crystal, case, functional, remark, result
"NiSi(010) (bare, space group Pnma, shortest axis b)", "tetrakis(dimethylamido)hafnium adsorbed on a full inhibitor layer of aniline (bound by aniline → C6H6N* + H*; 2.7 per nm²), 1.13 nm² supercell, gas pressure 10 Pa", transition-state theory on optB88-vdW//r²SCAN+rVV10, not checked against measurements; the slab has a lower form; with estimated vibrations, "log10 of the equilibrium fractional coverage by the intact molecule, ignoring reactions (250 °C) -3.4"
"amorphous WO3 with 4.1 OH per nm² (a model of tungsten's native oxide), carrying the product of O-H* + MoOF4 → O-MoOF3* + HF", "reaction MoOF3* + H2 → MoHF3(OH)*, 1.46 nm² cell, gas at 10 Pa", transition-state theory on HSE06-D3(BJ)//r²SCAN+rVV10, "not checked against measurements; from a constrained structure, not a true saddle; one patch of a glass that a learned potential made; the precursor's own reaction is doubtful; with estimated vibrations", log10 of the rate constant of the reaction from the adsorbed state in s⁻¹ (250 °C) -10.4
clean Mo(110) surface, "dicarbonyl(cyclopentadienyl)cobalt adsorbed, in-plane cell area 1.12 nm²", RPBE//r²SCAN+rVV10, not checked against measurements; a structure isn't fully relaxed; the adsorbed molecule has a nearly broken bond, molecular adsorption energy (negative if bound) -1.86 eV
clean Ru(0001) surface, "reaction [C4H6O2]H* + RuO4 → [C4H6O2]ORuO2(OH)* at a full inhibitor layer of butanoic acid (bound by nPrCOOH → C4H7O2* + ½ H2; 6.3 per nm²), less one molecule per cell,, 1.57 nm² supercell, gas pressure 10 Pa", transition-state theory on r²SCAN+rVV10, "not checked against measurements; an unconfirmed saddle; the adsorbed precursor is ionized, so this holds only at about one per cell; with estimated vibrations", log10 of the prefactor of the reaction from the adsorbed state in s⁻¹ (250 °C) 10.9; log10 of the rate constant of the reaction from the adsorbed state in s⁻¹ (250 °C) -3.9
aminated (001) facet of monoclinic HfO2 with bridge sites occupied by NH2 at 3.8 groups/nm² and OH at 3.8 groups/nm², "reaction MoF6 → MoF5* + F*, in-plane cell area 1.06 nm²", r²SCAN+rVV10, not checked against measurements; other bonds change too; the slab has a lower form, reaction energy (from the separated reactants to the adsorbed products) -2.09 eV
"bare W(110) vs. amorphous Si3N4 (4.3 nm⁻² NH2, 4.3 nm⁻² NH)", "initial uptake of (cyclopentadienyl)tris(dimethylamido)hafnium with no inhibitor, at 10 Pa precursor", transition-state theory on optB88-vdW//r²SCAN+rVV10 (no better than guessing on published processes), "r2SCAN+rVV10 missed its lab check on sticking probabilities; first steps on ideal surfaces, not a film's selectivity; one patch of a glass that a learned potential made; the slab has a lower form; this approach missed its lab check on selectivity; uptake on Si3N4 may be too low; uptake on W(110) may be too high", log10 of the uptake rate on W(110) over that on Si3N4 (150 °C) 1.1; log10 of the uptake rate on W(110) over that on Si3N4 (250 °C) 2.4; log10 of the uptake rate on W(110) over that on Si3N4 (350 °C) 3.3
hydroxylated hexagonal La2O3(0001) (10.0 OH/nm²), "reaction O-H* + HfCl4 → O-HfCl3* + HCl at a full inhibitor layer of butanethiol (bound by BuSH + OH* → C4H9S* + H2O; 5.8 per nm²), 1.20 nm² supercell, gas pressure 10 Pa", transition-state theory on ωB97M-V//r²SCAN+rVV10, "not checked against measurements; a higher saddle may lie on the way; from a constrained structure, not a true saddle; other bonds change too; the slab has a lower form; the surface has many forms, and lower ones may exist; with estimated vibrations", Arrhenius activation energy of the reaction from the adsorbed state (250 °C) 1.86 eV; log10 of the rate constant of the reaction from the adsorbed state in s⁻¹ (250 °C) -5.7; log10 of the reaction probability per collision (250 °C) -19.5
a-MoO3 with 4.1 OH/nm² (Mo native oxide model), "(1,3-cyclohexadiene)(p-cymene)ruthenium adsorbed, in-plane cell area 1.46 nm²", optB88-vdW//r²SCAN+rVV10, not checked against measurements; one patch of a glass that a learned potential made, molecular adsorption energy (negative if bound) -2.13 eV
"Cu(100), with half a layer of Cl in fourfold hollows (c(2×2))", "RuO4 adsorbed, 1.01 nm² cell, gas at 10 Pa", transition-state theory on r²SCAN+rVV10, not checked against measurements, "log10 of the equilibrium fractional coverage by the intact molecule, ignoring reactions (250 °C) -8.2"
OH-terminated amorphous SiO2 (4.1 OH nm⁻²), "reaction [C4H9O3P]H* + Ru(EtCp)(dmpd) → [C4H9O3P]Ru(EtCp)* + Hdmpd (Ru(EtCp)(dmpd) = (2,4-dimethylpentadienyl)(ethylcyclopentadienyl)ruthenium) at a full inhibitor layer of butylphosphonic acid (bound by BuPO3H2 + OH* → PC4H10O3* + H2O; 3.4 per nm²), 1.45 nm² supercell, gas pressure 10 Pa", transition-state theory on r²SCAN+rVV10, not checked against measurements; a higher saddle may lie on the way; an unconfirmed saddle; one patch of a glass that a learned potential made; the separated products may be too high; the slab has a lower form; with estimated vibrations, "log10 of the net rate per site in s⁻¹, ignoring competing reactions (250 °C) -9.3; log10 of the net rate per site in s⁻¹, ignoring competing reactions (350 °C) -7.9"
clean TiN(100), "reaction C2H5S* → C2H4 + SH* at a full inhibitor layer of diethyl disulfide (bound by Et2S2 → 2 C2H5S*; 2.8 per nm²), in-plane cell area 1.78 nm²", transition-state theory on r²SCAN+rVV10, this method missed its lab check on layers' densities and losses; a lower path may exist; with estimated vibrations, Arrhenius activation energy of the forward reaction (250 °C) 1.96 eV; log10 of the prefactor of the forward reaction in s⁻¹ (250 °C) 14.4; log10 of the rate constant of the forward reaction in s⁻¹ (250 °C) -4.5; log10 of the reverse rate constant in s⁻¹ (250 °C) 3.7
clean Co(0001) surface, "reaction CoCp2 → C10H9Co* + H* (by C-H scission; CoCp2 = bis(cyclopentadienyl)cobalt) at a full inhibitor layer of acetic acid (bound by AcOH → C2H3O2* + ½ H2; 6.8 per nm²), less one molecule per cell,, 1.47 nm² supercell, gas pressure 10 Pa", transition-state theory on r²SCAN+rVV10, "not checked against measurements; its electronic state is in doubt; the inhibitors move aside, over an unknown barrier; with estimated vibrations", Arrhenius activation energy of the reaction from the adsorbed state (250 °C) 1.12 eV; log10 of the prefactor of the reaction from the adsorbed state in s⁻¹ (250 °C) 11.2; log10 of the rate constant of the reaction from the adsorbed state in s⁻¹ (250 °C) 0.4
clean W(110) surface, "(diisopropylamino)silane adsorbed on a full inhibitor layer of butanethiol (bound by BuSH → C4H9S* + ½ H2; 6.1 per nm²), less one molecule per cell,, in-plane cell area 1.48 nm²", r²SCAN+rVV10, the reference layer relaxed to a lower form, shortest distance from the molecule's Si to an inhibitor's H 2.67 Å; height of the precursor's Si above the undisturbed layer's top heavy atom 1.0 Å; net Bader charge of the adsorbed molecule 0.01 e
OH-terminated amorphous Al2O3 (7.2 OH nm⁻²), "MoO2Cl2 adsorbed on a full inhibitor layer of butylsilane (bound by SiH3(nBu) + H* → SiC4H11* + H2; 2.7 per nm²), in-plane cell area 1.11 nm²", transition-state theory on rev-vdW-DF2//r²SCAN+rVV10, not checked against measurements; one patch of a glass that a learned potential made; the slab has a lower form; with estimated vibrations, log10 of the rate constant of molecular desorption in s⁻¹ (250 °C) 12.1
a-Si3N4 surface bearing 4.3 NH2 groups and 4.3 NH groups per nm², "MoCl5 adsorbed on a full inhibitor layer of butyltrihydroxysilane (bound by Si(nBu)(OH)3 + NH2* → SiC4H11O3* + NH3; 3.4 per nm²), 1.16 nm² supercell, gas pressure 10 Pa", transition-state theory on optB88-vdW//r²SCAN+rVV10, not checked against measurements; its electronic state is in doubt; one patch of a glass that a learned potential made; the slab has a lower form; with estimated vibrations, "log10 of the equilibrium fractional coverage by the intact molecule, ignoring reactions (400 °C) -7.4"
"hydroxylated monoclinic ZrO2(-111), with 4.5 bridging OH per nm²", "reaction O-H* + Ru(EtCp)(dmpd) → O-Ru(EtCp)* + Hdmpd (Ru(EtCp)(dmpd) = (2,4-dimethylpentadienyl)(ethylcyclopentadienyl)ruthenium), 1.33 nm² cell", HSE06-D3(BJ)//r²SCAN+rVV10, r2SCAN+rVV10 missed its lab check on barriers, activation barrier (from the adsorbed state) 1.45 eV; transition-state energy (relative to the separated reactants) 0.20 eV